DFT results

alpha-aluminum oxide, interstitial Ir atom (Irᵢ), q = -1 / r2SCAN / net Bader charge of one oxygen atom located 1.0 Å from the centre of the defect -1.44 e / net Bader charge of one aluminum atom located 1.8 Å from the centre of the defect 2.44 e / mean Bader charge per atom for 2 Al atoms lying 2.1 Å from the defect center 2.48 e / net Bader charge of one aluminum atom located 2.5 Å from the centre of the defect 2.43 e / net Bader charge of one oxygen atom located 2.6 Å from the centre of the defect -1.68 e / mean Bader charge per atom for 2 O atoms lying 2.7 Å from the defect center -1.67 e
baddeleyite-type hafnia, complex of Zr incorporated on the Hf sublattice and a native O interstitial (Zr_{Hf}–Oᵢ), q = +2 / r2SCAN / net Bader charge of one oxygen atom located 1.3 Å from the centre of the defect -0.68 e / net Bader charge of one oxygen atom located 1.5 Å from the centre of the defect -0.15 e / net Bader charge of one oxygen atom located 1.6 Å from the centre of the defect -1.26 e / net Bader charge of one oxygen atom located 2.1 Å from the centre of the defect -1.35 e / net Bader charge of one oxygen atom located 2.4 Å from the centre of the defect -1.30 e / net Bader charge of one hafnium atom located 2.6 Å from the centre of the defect 2.62 e
OH-terminated amorphous SiO₂ (4.1 OH nm⁻²), O atom (in CO2; bonded to C, and to Si of the surface; accepting an H bond from O) of reacted CO2 (inserted into a surface Si-O bond), at a coverage of 0.69/nm² / r2SCAN on r2SCAN+rVV10 geometries (remark: one small patch, and a learned potential made the glass; the surface is metastable, as it has a lower form; other products may be lower) / atoms-in-molecules (AIM) charge on O in the ground state -1.38 e / Bader atomic charge q(O) in the core-hole final state, hole charge counted -0.78 e / extra electrons in the adsorbate's Bader volumes with the core hole relative to the ground state (overestimate of charge transfer) 0.30